Simulation summary

| crystal | symmetry | method | result |
|---|---|---|---|
| Nb5W3 | P4/mmm | DFT (r2SCAN) | cell volume per atom 17.1 Å^3/atom |
| NiGaRhO4 | P4122 | r2SCAN+U | minimum gallium–oxygen bond distance d_min 1.86 Å; minimum rhodium–oxygen bond distance d_min 2.04 Å; minimum nickel–oxygen bond distance d_min 2.05 Å |
| C6H6AgNO4 | P21/c | r2SCAN+rVV10 | minimum oxygen–hydrogen bond distance d_min 0.97 Å; minimum carbon–hydrogen bond distance d_min 1.08 Å; minimum carbon–oxygen bond distance d_min 1.26 Å; minimum oxygen–nitrogen bond distance d_min 1.31 Å; shortest C–C bond length 1.37 Å; minimum silver–oxygen bond distance d_min 2.19 Å |
| ZrTi2Sb3 | Pmc21 | DFT (r2SCAN) | site-resolved magnetic moment (Zr) 0.28 μB |
| CaYPt4 | F-43m | DFT (r2SCAN) | bulk modulus 164 GPa |
| Ti4ZnC2 | Cmcm | DFT (r2SCAN) | mean Bader basin volume V_Bader of Ti 10.3 Å3; mean Bader basin volume V_Bader of Zn 21.4 Å3; mean Bader basin volume V_Bader of C 13.9 Å3 |
| Cs2CdSnSe4 | I-42m | r2SCAN+rVV10 | ab-plane effective electron mass 0.53 m_0; electron effective mass me* along the c direction 0.28 m_0 |
| Ta2VO6 | C2/m | r2SCAN+U | bulk modulus 122 GPa |